Simulation summary

Formula & System & Theory & Remark & Transition level above valence band of 4H-SiC (+1/0) [eV] \\
\hline
H_i near the interface of nitrided SiO$_2$ with polar-face 4H-SiC & 1.2 Å into the amorphous SiO2 from interface 2, the C face, (000-1), of 4H-SiC against nitrided SiO2, bonded to 1 N at charge +1, bonded to 1 O at charge -1 & DFT (r2SCAN) & one site in one model; a metastable level in HSE06; the H stays a proton, with its electrons on the stack's own atoms; its depth differs with its charge; the same calculation in HSE06 missed its lab check & 1.75 \\